## Mo3Cr4 in I4/mmm, (110) surface, 8.4 Å film
PBEsol results
E_vac − EF: 4.74 eV

## AgCu7Sr2As4 in Pm, mid pair
LDA results
remark: doubtful: it includes the strain energy of another functional's geometry
pair interaction energy (negative = attractive): -0.048 eV

## PbThI6 in P-31c, Se dopant on an I site, 1 of 24 replaced
r²SCAN results
net magnetic moment of the simulation cell (spin only): 1 μB
largest atomic spin magnetic moment: 0.516 μB

## Ti4C3Bi in R-3m, neutral Bi monovacancy, 32-atom simulation cell
HSE06 results
remark: doubtful: the average over energy may be far from the value at the Fermi level itself, and can even change the other way
N(E) within ~0.4 eV of EF: 0.414 states/eV per atom

## VLiSe2 in R3m
PBEsol results
calculated maximum gap around the Fermi energy: 0.494 eV
calculated energy gap between occupied and unoccupied states: 0.494 eV

## AlAg2 in P2_1/m
HISS results
N(E) within ~0.2 eV of EF: 0.201 states/eV per atom

## PtRbCsC2(11-20) surface in P3m1, film thickness 5.5 Å
HSE12 results
calculated band-gap energy: 1.15 eV

## InPd3 in Pm-3m, Co dopant on a Pd site, 1 of 24 replaced
HSE06 results
N(E) within ~0.4 eV of EF: 0.362 states/eV per atom
spin polarisation in the vicinity of the Fermi level: -4.58 %
net magnetic moment of the simulation cell (spin only): 3.073 μB
largest atomic spin magnetic moment: 2.610 μB